Zn guest atoms at the symmetric (10-13)[1-210] tilt boundary of hcp Ru, solute coverage of 1.5 nm⁻² by DFT-r2SCAN (remark: this method missed its lab check) → strongest-binding-site segregation energy, relative to the most stable site in bulk Ru (negative if bound) -0.65 eV